Simulation summary

DFT-r2SCAN predicts that BaSnTeO6 (P-31c) has a linear pressure coefficient of Eg of 52.7 meV/GPa, a computed bandgap volume deformation potential αV of -4.55 eV, a computed V(∂Eg^dir/∂V) of -4.24 eV and an inverse volume compressibility of 86.2 GPa.